Computed values

GGA-PBEsol predicts that RbNaZn$_{2}$As$_{2}$ (P$\bar{3}$m1, no. 164) has an effective mass of electrons of 0.04 m_0. r²SCAN-L gives IrRhP$_{2}$S$_{2}$ (P2$_{1}$, no. 4) (remark: doubtful) an effective mass of electrons of 1.56 m_0. r²SCAN+D3(BJ) gives Mg$_{2}$Hg$_{2}$SSe$_{3}$ (P3m1, no. 156) an effective mass of electrons of 0.10 m_0. TASK gives LuBiO$_{2}$I$_{2}$ (P4mm, no. 99) an effective mass of electrons of 0.31 m_0. r²SCAN+D3(BJ) predicts that AgGaSiSe$_{4}$ (I$\bar{4}$, no. 82) has an effective mass of electrons of 0.22 m_0. r²SCAN predicts that GeSi7C8 (F-43m) has an effective mass of electrons of 0.31 m_0. PBEsol+D3(BJ) gives Al3GaS2Se4 (Cm) (remark: doubtful) an effective mass of electrons of 0.31 m_0. GGA-PBEsol gives Sn$_{2}$Se$_{3}$S (C2, no. 5) an effective mass of electrons of 0.19 m_0. GGA-PBEsol gives BaSrS$_{2}$O$_{8}$ (P$\bar{3}$m1, no. 164) an effective mass of electrons of 0.66 m_0. TASK gives Na$_{2}$CdSnO$_{4}$ (I$\bar{4}$, no. 82) an effective mass of electrons of 0.45 m_0. WC predicts that Na4BaAs2 (R-3m) has an effective mass of electrons of 0.08 m_0. GGA-PBEsol predicts that BaSrAlTaO6 (F-43m) has an effective mass of electrons of 0.80 m_0.